Relaxed structures from a DFT study of an In vacancy near the interface of HfO2 on In-terminated InAs(001)

They can include metastable forms and reference structures, such as a clean host or a free molecule. Learned potentials proposed many of the starting structures, and made any amorphous part.

A periodic cell (As80H4Hf84In95O190, charge -3), relaxed in HSE06:
453
Lattice="12.2171 12.2171 0 -12.2171 12.2171 0 -0.5656 0.4822 28.2393" pbc="T T T"
In 5.748 9.574 0.003
In 0.456 22.003 -0.001
In -6.334 9.305 0.073
O 1.017 12.899 0.074
In -0.313 2.686 0.185
In 5.951 15.435 0.232
In -3.497 6.747 0.432
In -2.956 11.86 0.434
In -6.322 15.45 0.44
In -3.522 19.135 0.374
In 0.071 14.813 0.46
In 3.144 5.794 0.639
In 9.404 11.886 0.587
In 3.195 17.976 0.613
In 2.887 12.201 0.875
As -1.528 7.919 1.647
As -7.854 13.612 1.557
As -1.493 20.206 1.621
As 1.197 4.46 1.737
As -4.741 17.142 1.741
As -4.817 4.841 1.774
As -7.781 7.787 1.815
As 4.527 7.776 1.771
As 7.383 10.736 1.811
As -4.879 10.76 1.798
As -10.49 11.165 1.793
As -1.825 13.76 1.861
As 4.581 13.867 1.947
As 1.267 16.752 1.853
As 10.38 13.83 2.004
As 1.288 10.602 2.11
In -9.26 15.194 3.147
In -0.23 6.161 3.178
In -3.207 9.233 3.24
In -0.328 18.473 3.216
In 9.047 9.214 3.27
In -6.367 12.425 3.297
In -3.325 15.486 3.271
In 2.766 21.553 3.282
In -0.084 24.458 3.301
In -6.28 6.338 3.397
In 5.97 6.303 3.406
In 2.936 9.069 3.416
In -0.229 12.285 3.423
In 6.017 12.269 3.436
In 2.931 15.362 3.387
In 8.852 15.442 3.362
As 1.379 1.645 4.843
As -1.733 4.704 4.832
As 4.353 4.675 4.758
As -7.783 10.779 4.848
As 10.49 10.81 4.844
As -4.771 13.886 4.833
As -1.719 16.896 4.832
As 1.31 19.905 4.788
As 1.3 7.598 4.856
As -4.698 7.793 4.898
As 7.525 7.785 4.912
As 4.417 10.742 4.897
As -1.784 10.768 4.896
As 1.36 13.836 4.879
As 4.393 16.973 4.885
As 7.428 13.884 4.959
In -0.145 3.176 6.326
In -0.18 9.225 6.332
In -9.325 12.319 6.332
In -6.33 15.419 6.322
In -0.185 21.473 6.313
In 2.867 6.137 6.376
In -3.219 6.219 6.387
In -6.259 9.329 6.391
In 5.977 9.282 6.432
In 2.879 12.288 6.38
In 9.012 12.326 6.4
In -3.275 12.352 6.383
In -0.162 15.402 6.366
In 5.877 15.418 6.422
In -3.221 18.423 6.392
In 2.824 18.473 6.385
As -1.664 1.652 7.89
As -1.703 7.745 7.921
As 4.393 7.725 7.886
As 1.357 10.741 7.885
As -7.85 13.893 7.887
As -1.69 13.854 7.881
As 4.334 13.881 7.926
As -4.809 16.936 7.892
As 1.303 16.959 7.946
As 7.42 16.96 7.92
As -1.694 19.964 7.904
As 4.401 19.991 7.888
As 1.375 22.979 7.862
As 1.302 4.712 7.958
As -4.735 10.812 7.973
As 7.495 10.806 7.977
In -3.206 3.211 9.35
In -3.222 15.424 9.343
In 2.899 9.245 9.441
In -0.185 12.272 9.375
In 5.89 12.346 9.398
In -6.335 12.36 9.391
In -9.365 15.408 9.441
In 2.892 21.494 9.439
In -0.162 24.489 9.37
In -0.187 6.28 9.495
In -3.207 9.241 9.483
In 2.825 15.429 9.455
In -6.317 18.462 9.452
In -0.199 18.507 9.496
In 5.889 18.488 9.451
In -3.201 21.439 9.484
As -4.756 13.906 10.825
As 7.461 13.909 10.819
As -10.922 13.849 10.906
As 1.271 13.855 10.907
As -1.793 4.778 10.966
As 4.314 4.794 10.999
As -4.799 7.759 11.033
As -1.575 10.69 10.984
As -7.782 10.788 10.961
As 4.428 10.778 10.96
As -1.802 16.989 10.956
As 4.306 17.026 10.994
As -4.797 19.961 11.034
As 1.346 20.034 11.043
As -1.561 22.898 10.972
As 1.342 7.814 11.052
In -3.27 12.243 12.211
In 8.958 12.237 12.189
In -6.224 15.497 12.323
In 5.983 15.502 12.307
In -0.267 3.178 12.369
In -9.371 12.326 12.38
In 2.834 12.326 12.368
In -0.288 15.397 12.378
In -3.284 6.267 12.602
In 2.816 6.321 12.634
In -6.251 9.335 12.598
In 5.966 9.324 12.597
In -3.286 18.467 12.607
In 2.804 18.539 12.638
In -0.021 9.342 12.752
In -0.012 21.553 12.754
As -7.714 13.869 13.683
As -1.997 13.909 13.742
As 4.489 13.878 13.667
As 10.239 13.898 13.716
As 7.727 10.779 13.94
As 1.257 4.59 14.004
As -4.494 10.777 13.957
As 1.248 16.8 14.01
As -4.878 16.893 14.134
As 7.33 16.906 14.114
As -1.641 7.668 14.172
As -7.917 7.948 14.181
As 4.295 7.954 14.182
As -10.698 11.034 14.231
As 1.494 11.054 14.231
As -1.627 19.854 14.163
In -6.213 12.341 15.147
In 6.016 12.363 15.115
In -9.116 15.389 15.228
In 3.091 15.381 15.236
In -0.384 0.424 15.294
In -0.397 12.669 15.323
In -0.672 5.559 15.497
In -3.69 14.944 15.518
In 8.545 14.968 15.465
In -0.683 17.745 15.52
In -6.62 18.312 15.492
In 5.592 18.306 15.497
In -2.772 21.635 15.72
In -2.775 9.434 15.758
In 3.22 9.749 15.944
In -8.979 9.714 15.964
O -1.118 22.999 16
O -2.117 4.16 16.085
O 3.926 4.907 16.056
O -1.153 10.84 16.065
O -2.131 16.352 16.126
O 3.91 17.128 16.063
O 5.126 10.853 16.216
O -7.083 10.821 16.255
O 6.667 13.929 16.426
O -5.544 13.902 16.463
O -9.527 13.95 16.59
O 2.695 13.963 16.625
O -0.168 1.983 16.777
O -0.153 14.218 16.812
H 8.214 9.303 16.913
H -4.028 9.351 16.932
O 9.403 13.976 17.149
O -2.812 13.945 17.209
O 1.55 9.325 17.32
O 1.578 21.48 17.306
O -1.318 20.574 17.547
O 5.615 6.361 17.627
O -1.344 8.406 17.564
O 5.615 18.565 17.641
O -3.79 18.768 17.641
O -0.439 5.42 17.666
O -3.792 6.579 17.653
O -0.429 17.586 17.69
Hf -0.259 22.342 17.723
Hf -1.512 3.258 17.805
O -8.102 9.06 17.837
O 4.104 9.11 17.799
Hf -0.278 10.169 17.769
Hf -1.514 15.462 17.847
Hf -10.78 13.915 18.018
Hf 3.859 5.322 18.07
Hf 1.446 13.954 18.062
Hf 3.853 17.538 18.071
Hf -6.569 10.377 18.225
Hf 5.662 10.413 18.175
O -11.422 11.945 18.268
O 0.769 11.992 18.346
Hf -6.4 14.046 18.299
Hf 5.843 14.062 18.271
O -7.533 15.597 18.311
O 4.703 15.618 18.314
O 7.523 11.428 18.447
O 2.271 3.973 18.542
Hf -1.982 6.758 18.491
O 10.111 10.906 18.53
O -7.327 12.3 18.525
O 4.89 12.333 18.502
Hf -1.987 18.948 18.487
O -2.127 10.927 18.639
O -4.711 11.421 18.562
O 2.277 16.161 18.564
O 2.297 6.595 18.674
Hf 9.075 12.735 18.748
O 2.284 18.777 18.701
Hf -3.168 12.745 18.828
Hf -5.141 6.831 19
O -5.318 8.909 19.003
O 6.895 8.924 18.96
Hf -5.14 19.059 18.987
O -2.477 4.623 19.116
Hf 2.567 8.733 19.092
O -2.483 16.828 19.138
Hf 2.554 20.915 19.111
O 0.106 3.127 19.17
O 7.563 14.271 19.242
O 0.096 15.334 19.235
O -4.681 14.269 19.279
Hf 0.766 5.207 19.427
Hf 0.759 17.4 19.469
O -2.187 2.152 19.601
O 0.444 9.663 19.692
Hf 8.635 9.982 19.674
O -9.613 13.568 19.651
O 2.599 13.579 19.715
O -2.204 14.364 19.661
O 0.468 21.83 19.657
Hf -3.611 10 19.76
O -9.339 10.622 19.773
O 2.887 10.644 19.786
O -3.214 20.014 19.825
O -0.468 6.921 19.945
O -3.215 7.804 19.863
O 4.355 5.163 20.028
O 4.35 17.39 20.047
O -0.474 19.095 19.957
O -4.982 5.094 20.07
O -4.996 17.32 20.053
O -7.918 7.96 20.238
O 4.322 7.994 20.172
O 5.345 10.521 20.236
Hf -8.763 15.472 20.238
Hf 3.51 15.476 20.23
O -6.913 10.468 20.285
Hf 8.48 15.739 20.309
Hf -3.774 15.759 20.325
Hf -11.026 11.514 20.417
O -7.188 14.13 20.435
O 5.073 14.147 20.418
Hf 1.204 11.533 20.453
Hf -8.015 12.155 20.488
Hf 4.238 12.182 20.484
O 11.721 12.574 20.515
O 9.005 11.852 20.622
O -0.49 12.568 20.653
O -3.24 11.878 20.768
O 2.143 4.981 20.956
O 2.132 17.112 21.006
Hf -0.67 2.41 21.082
O 1.82 7.913 21.091
O 1.807 20.073 21.115
Hf -0.732 14.631 21.157
O -1.999 21.768 21.169
Hf -0.077 8.457 21.278
O -2.032 9.56 21.259
Hf -0.092 20.658 21.272
O -0.292 4.608 21.353
Hf 3.463 6.578 21.39
O -0.314 16.795 21.426
Hf 3.442 18.743 21.44
O -5.354 19.561 21.423
O -5.372 7.32 21.476
Hf 5.629 8.97 21.495
Hf -6.638 8.926 21.565
O -4.589 9.777 21.737
O 7.684 9.797 21.658
O 1.238 2.616 21.792
O -9.636 12.259 21.807
O -2.454 3.269 21.934
O 2.636 12.219 21.856
O -6.455 12.359 21.93
O 1.138 14.756 21.949
O -3.355 5.861 22.033
Hf -3.366 7.96 22.005
Hf 10.52 11.554 22.033
O 5.78 12.392 21.951
O -5.287 15.539 22.022
O -2.535 15.527 21.981
O 6.977 15.518 22.027
O -3.371 18.106 22.025
Hf -3.361 20.21 21.989
Hf -1.688 11.545 22.13
O 0.364 22.691 22.126
O 0.37 10.479 22.18
Hf -5.331 5.311 22.326
O 3.717 15.107 22.268
O -8.489 15.187 22.271
Hf -5.341 17.559 22.321
O 4.973 17.803 22.541
O -7.237 17.908 22.479
O -1.383 7.457 22.621
Hf -6.746 14.202 22.612
Hf 5.518 14.199 22.648
O -1.387 19.672 22.623
O -0.941 1.17 22.687
O -1.208 13.435 22.729
Hf 1.409 4.569 22.85
Hf -1.662 5.106 22.797
O -7.981 8.016 22.84
O 4.228 8.13 22.759
Hf -1.718 17.332 22.849
Hf 1.359 16.713 22.907
O 5.611 10.141 23.229
Hf -5.151 11.423 23.243
O 8.988 12.428 23.183
O 2.718 5.983 23.272
O -6.697 10.108 23.323
Hf 7.182 11.459 23.254
Hf 2.331 13.712 23.264
Hf -9.962 13.766 23.254
O 2.69 18.115 23.313
O -3.258 12.218 23.519
O 0.067 5.695 23.824
O 0.029 17.832 23.891
O -3.653 20.314 23.936
O -1.484 22.862 23.926
O -3.622 8.027 23.966
Hf 9.959 14.119 24.034
O -1.083 3.543 24.091
O -1.383 10.685 24.07
O -8.205 13.289 24.069
O -5.603 13.276 24.12
O 4.094 13.337 24.144
Hf -2.473 14.172 24.111
O 6.67 13.27 24.17
O -1.232 15.739 24.195
O 1.881 3.318 24.294
O -5.306 5.324 24.331
O 0.963 12.71 24.34
O -5.412 17.624 24.312
Hf 0.601 22.839 24.348
Hf 4.528 6.259 24.392
Hf 0.715 10.64 24.407
O -11.114 12.645 24.431
O 1.875 15.447 24.376
Hf 4.473 18.417 24.427
O -9.55 10.518 24.533
Hf 4.261 9.335 24.555
O -2.379 5.723 24.666
O 0.347 8.635 24.65
Hf -8.031 9.266 24.668
O 2.739 10.675 24.718
O -2.458 17.988 24.674
O 0.314 20.812 24.654
Hf -1.607 7.805 24.783
Hf -1.674 20.049 24.796
O -3.981 15.22 24.918
O 8.436 15.164 24.917
O -4.56 10.488 25.04
O 7.836 10.622 24.979
O -6.479 7.814 25.132
O 5.749 7.905 25.053
O 3.17 7.751 25.222
O 3.127 19.861 25.245
O -8.047 16.859 25.371
O 10.7 13.143 25.527
O 4.096 16.812 25.452
Hf -2.669 11.195 25.65
O -1.606 13.171 25.588
Hf -0.561 4.804 25.714
Hf -4.689 8.486 25.718
Hf 7.498 8.66 25.715
Hf -3.923 4.822 25.843
Hf -0.752 17.041 25.799
Hf 9.812 11.212 25.876
Hf -4.079 17.073 25.916
O -2.527 9.121 25.996
Hf -8.632 12.27 25.959
Hf -5.395 13.975 26.035
Hf 7.099 13.987 26.021
O -2.572 21.304 26.041
Hf 1.322 7.503 26.138
O 5.045 10.497 26.071
Hf 3.947 12.323 26.057
Hf 1.251 19.664 26.149
O 1.381 5.464 26.227
O -0.699 6.831 26.237
O -0.251 23.24 26.16
Hf 2.596 3.836 26.287
O 0.244 11.19 26.324
Hf 0.356 13.258 26.288
Hf 2.516 15.957 26.3
O 1.303 17.563 26.324
O -0.749 19.051 26.262
O -7.589 10.351 26.385
O -9.635 14.058 26.369
Hf -11.605 13.166 26.528
O 2.447 13.761 26.463
O 0.383 3.187 26.623
O -4.073 6.679 26.633
O -4.21 18.986 26.603
O -4.038 12.72 26.651
O -7.008 13.155 26.741
O 0.174 15.346 26.663
O 8.327 12.692 26.773
O 5.329 13.521 26.762
O -2.146 4.304 26.934
O -2.354 16.62 26.924
O -10.185 11.787 27.042
O -5.454 15.805 27.003
O 6.941 15.832 26.98
H 2.912 19.181 27.306
H 2.873 7.112 27.368
O 0.926 8.644 27.629
O 0.975 20.821 27.63
O -5.185 8.784 27.68
O 6.946 8.935 27.663
O -2.159 11.157 27.656
O 3.529 11.516 27.892
O -2.154 23.229 27.885
O -8.746 16.711 28.031
O 3.425 16.536 28.052
O -0.277 1.172 28.224
In -0.419 10.066 28.183
